Calculated properties

When Au2HgIn2Sn (R3m, No. 160) is calculated with r²SCAN, the density is 10.84 g/cm3, the signed distance to the hull of all other phases (positive above) is 19 meV per atom, the E_coh per atom is 2.74 eV/atom and the Fermi-level density of states is 0.33 per eV per atom.